Task: estimate the r2SCAN result for a Si dangling bond (backed by two N and one O) with Sb in place of the Si near the interface of SiO2 on Si3N4 (0.7 Å into the amorphous Si3N4 from interface 2) (remark: one site in one model; shallow levels aren't counted).
Answer: stable defect charge at EF − EV = 0, with EV that of a-Si₃N₄ 0.00 e and stable charge state at the CBM of amorphous Si₃N₄ -2 e